Calculated properties

[r2SCAN-D4//ωB97X-D3(BJ)] the gas-phase dissociative ionization e⁻ + GaCl2Br → GaClBr + Cl⁺ + 2 e⁻ (remark: not checked against measurements): thermochemical threshold energy at 0 K = 17.06 eV
[B2GP-PLYP-D3(BJ)//ωB97X-D3(BJ)] gas-phase EI fragmentation CoOI2 + e⁻ → [CoI2]⁺ + O + 2e⁻ (remark: not checked against measurements; a ground state's spin is unsure): thermochemical threshold energy at 0 K = 11.13 eV
[B2GP-PLYP-D3(BJ)//ωB97X-D3(BJ)] the gas-phase ion-pair formation e⁻ + nBuSH → nBu⁺ (rearranged) + SH⁻ + e⁻, parent molecule: 1-butanethiol (remark: not checked against measurements): thermochemical threshold energy at 0 K = 7.91 eV
[ωB97M-V//ωB97X-D3(BJ)] Cl⁻ formation from gaseous ZrFCl2 by electron-induced ion-pair dissociation, leaving ZrFCl⁺ (remark: not checked against measurements): thermochemical threshold energy at 0 K = 8.92 eV
[ωB97M-V//ωB97X-D3(BJ)] gas-phase reaction e + SnH2(AsH3) → AsH3⁺ + SnH2 + 2e (remark: not checked against measurements): thermochemical threshold energy at 0 K = 10.17 eV
[B2GP-PLYP-D3(BJ)//ωB97X-D3(BJ)] gas-phase reaction e + C5F10O → CF3⁺ + (CF3)2CFCO + 2e, parent molecule: perfluoro(3-methyl-2-butanone) (remark: this method's mean absolute error is over its lab check's limit): thermochemical threshold energy at 0 K = 12.39 eV
[PBE0-D3(BJ)//ωB97X-D3(BJ)] gas-phase dissociative ionization e⁻ + SiF4(py) → SiF4 + pyridine⁺ + 2 e⁻, py: pyridine (remark: not checked against measurements): thermochemical threshold energy at 0 K = 9.34 eV
[PBE0-D3(BJ)//ωB97X-D3(BJ)] reaction RuH(CO)4(g) + e⁻ → RuH(CO)3⁻(g) + CO⁺(g) + e⁻ (remark: not checked against measurements): thermochemical threshold energy at 0 K = 13.31 eV
[PBE0-D3(BJ)//ωB97X-D3(BJ)] gas-phase reaction e + PH2Br → PHBr + H⁺ + 2e (remark: not checked against measurements): thermochemical threshold energy at 0 K = 16.76 eV
[r2SCAN-D4//ωB97X-D3(BJ)] dissociative attachment process e + MoO2Cl → O + MoOCl⁻ in the gas phase (remark: not checked against measurements; a ground state's spin is unsure): thermochemical threshold energy at 0 K = 5.20 eV
[CCSD(T)//ωB97X-D3(BJ)] dissociative attachment (e + WI → W + I⁻, gas phase) (remark: not checked against measurements; a ground state's spin is unsure): thermochemical threshold energy at 0 K = -0.12 eV
[PBE0-D3(BJ)//ωB97X-D3(BJ)] gas-phase dissociative ionization e⁻ + YCl3(OMe2) → YCl3⁺ + Me2O + 2 e⁻ (remark: not checked against measurements): thermochemical threshold energy at 0 K = 11.77 eV